DFT results

## amorphous InGaZnO4 of low density (5.53 g/cm³), Ga atom (neighbours O at 1.81, 1.83, 1.84 and 1.86 Å; nearest metal Zn at 3.03 Å), defect-free, quenched sample 1
HSE06 ΔSCF on r2SCAN geometries results
remark: not checked against measurements; a learned potential made the glass
core-level Ga 2p binding-energy shift (relative to its element's mean in the defect-free film): -0.73 eV